{"formula": "Y3LuZr2P6", "sg": "Amm2", "xc": "GGA-PBEsol", "remark": "doubtful: it relaxed to a cell whose proportions differ from the given one's by over 8%", "formation energy per atom [eV/atom]": -1.58}
{"formula": "PtPd₃", "sg": "P6̄m2, no. 187", "xc": "WC", "formation energy per atom [eV/atom]": 0.01}
{"formula": "Nb₃Ga₂", "sg": "P4/mbm, no. 127", "xc": "GGA-PBEsol", "formation energy per atom [eV/atom]": -0.41}
{"formula": "TiSiO4", "sg": "P2/c", "xc": "WC", "remark": "doubtful: it includes the strain energy of another functional's geometry", "formation energy per atom [eV/atom]": -2.93}
{"formula": "TiRu₃", "sg": "Pm3̄m, no. 221", "xc": "PET-OMat-S (machine-learned potential)", "formation energy per atom [eV/atom]": -0.17}
{"formula": "CeScSi", "sg": "I4/mmm, no. 139", "xc": "HSE06 hybrid DFT", "remark": "doubtful: it includes the strain energy of another functional's geometry", "formation energy per atom [eV/atom]": -0.89}
{"formula": "CoNi3Cu2In2", "sg": "Fmmm", "xc": "r2SCAN meta-GGA", "formation energy per atom [eV/atom]": 0.02}
{"formula": "Na₂AcLuS₄", "sg": "P2/m, no. 10", "xc": "HSE06 hybrid DFT", "formation energy per atom [eV/atom]": -1.98}
{"formula": "Cs₃AuC₄N₄", "sg": "R3c, no. 161", "xc": "PET-MAD-S 1.6 (machine-learned potential)", "formation energy per atom [eV/atom]": -0.28}
{"formula": "HfNb₅C₃N₃", "sg": "P3m1, no. 156", "xc": "r2SCAN-L", "formation energy per atom [eV/atom]": -0.97}
{"formula": "Mg₂AuAg", "sg": "P4/mmm, no. 123", "xc": "mBEEF", "formation energy per atom [eV/atom]": -0.55}
{"formula": "NbPd₂", "sg": "I4/mmm, no. 139", "xc": "r2SCAN meta-GGA", "formation energy per atom [eV/atom]": -0.40}
{"formula": "ordered Ge₀.₅Si₀.₅NbSb", "sg": "P4̄m2, no. 115", "xc": "HSE06 hybrid DFT", "formation energy per atom [eV/atom]": -0.49}
{"formula": "HfPb₂GeO₈", "sg": "Cmmm, no. 65", "xc": "r2SCAN+rVV10", "formation energy per atom [eV/atom]": -1.87}
{"formula": "TaIrRhZn", "sg": "I4̄m2, no. 119", "xc": "PET-OMat-S (machine-learned potential)", "formation energy per atom [eV/atom]": -0.58}
{"formula": "YNi₂SiP", "sg": "I4mm, no. 107", "xc": "DFT-LDA", "remark": "doubtful: it includes the strain energy of another functional's geometry", "formation energy per atom [eV/atom]": -1.08}
{"formula": "Bi₂N", "sg": "R3̄m, no. 166", "xc": "rVV10", "formation energy per atom [eV/atom]": 0.64}
{"formula": "NaCu2PSe2S2", "sg": "Fmm2", "xc": "r2SCAN meta-GGA", "formation energy per atom [eV/atom]": -0.51}
{"formula": "P₂OS₂", "sg": "Cmc2₁, no. 36", "xc": "rVV10", "formation energy per atom [eV/atom]": -0.55}
{"formula": "Fe3Ni5", "sg": "P2/m", "xc": "HSE06 hybrid DFT", "formation energy per atom [eV/atom]": -0.17}
{"formula": "MgLi2SbS4", "sg": "I-42m", "xc": "PET-OMat-S (machine-learned potential)", "formation energy per atom [eV/atom]": -0.89}
{"formula": "VCr7", "sg": "I4/mmm", "xc": "r2SCAN meta-GGA", "remark": "doubtful: a missing or small moment may come from starting with too little spin, or none", "formation energy per atom [eV/atom]": 0.19}
{"formula": "GaAl3P2Bi2", "sg": "R3m", "xc": "r2SCAN+SOC", "formation energy per atom [eV/atom]": -0.18}
{"formula": "Sr₂MgO₂ClBr", "sg": "I4mm, no. 107", "xc": "RPA@r2SCAN", "formation energy per atom [eV/atom]": -2.89}